Formula; Symmetry; Case; Method; Highest phonon energy ħω_max [meV]
BaPt2Al5; Immm; -; r2SCAN; 57
beta-InSe; P63/mmc; holes; PBEsol on HSE06 bands + SOC; 28
OsPTi; #189; -; PBEsol + SOC; 56
CuGa4RhSc2; #38; -; r2SCAN; 33
Y4PtGa12; Im-3m; -; PBEsol + SOC; 28
CScSnZr; #186; -; PBEsol + SOC; 71
Hf5Sb3Zn; #193; -; PBEsol + SOC; 27
Ga2RuSc4Zn; #166; -; r2SCAN; 36
Hf3Se2; #139; -; PBEsol + SOC; 27
B20 RhSn; -; -; PBEsol + SOC; 27
RhSnTb; #189; -; r2SCAN; 24
Ga5Lu3Ni; #189; -; r2SCAN; 28
MoVW2; #216; -; r2SCAN; 37
LaNiZn; #189; -; r2SCAN; 25
Nb3Te2; #139; -; r2SCAN; 33
MoNi3; #59; -; r2SCAN; 36